[TASK] N on O's site near the interface of amorphous Al2O3 on amorphous InGaZnO4, 2.7 Å into the amorphous Al2O3 from interface 1 (remark: one site in one model; shallow levels aren't counted; includes a wider rearrangement of the stack; a more oxidized form may be more stable; its depth differs with its charge): stable charge state q at EF = EV (amorphous InGaZnO₄) = 5 e, equilibrium defect charge in the n-type limit, EF = EC of amorphous InGaZnO₄ = -1 e
[HISS] interstitial O near the interface of amorphous HfO2 on amorphous InGaZnO4, 0.7 Å into the amorphous InGaZnO4 from interface 2, bonded to 1 Hf + 1 In + 1 O at charge +1, bonded to 2 Hf + 1 In at charge -2 (remark: one site in one model; shallow levels aren't counted; the defect moves or rebonds away from this site): stable charge state q at EF = EV (amorphous InGaZnO₄) = 1 e, equilibrium defect charge in the n-type limit, EF = EC of amorphous InGaZnO₄ = -2 e
[r2SCAN meta-GGA] O interstitial near the amorphous SiO₂/amorphous InGaZnO₄ interface, depth of 3.7 Å in amorphous InGaZnO₄ from interface 1, 1 O neighbor(s) in charge state +2, 2 Ga and 1 In neighbor(s) in charge state -2 (remark: one site in one model; shallow levels aren't counted; includes a wider rearrangement of the stack; the defect moves or rebonds away from this site; its depth differs with its charge): stable charge state q at EF = EV (amorphous InGaZnO₄) = 1 e, equilibrium defect charge in the n-type limit, EF = EC of amorphous InGaZnO₄ = -2 e